First-principles data

formula  symmetry  system  method  total spin magnetic moment of the cell [Bohr magnetons]  maximum local spin moment [Bohr magnetons]
Zr3VTe8  R-3m  Sb substituting for Te (next to 1 V and 2 Zr), 1 in 16  HSE06+D3(BJ)  3.6  2.072